Crystal  Space group  Case  Method  Remark  Result
Fe3Co2  Fmmm  -1% biaxial strain in the (100) plane  DFT-PBEsol  -  net magnetic moment 2.11 μB/atom
AuSb₂ (gold diantimonide)  #225  -  r2SCAN+D4  doubtful  density of states within about 0.2 eV of the Fermi level 0.331 states/eV per atom